Calculated properties

Compound & System & Theory & Remark & ⟨ICOHP⟩ of intact Rh–Rh back bonds, before modification, surface Rh sites taking up 1 added I [eV] & ⟨ICOHP⟩ of intact Rh–Rh backbonds, after modification, surface Rh with 1 added I [eV] \\
\hline
initially clean Rh(111) after adsorption of 5.4 I atoms per nm² & 0.75 nm² slab cell & r²SCAN+rVV10 & from a provisional projection; r2SCAN+rVV10's magnetism here may be an artefact & -1.27 & -1.22 \\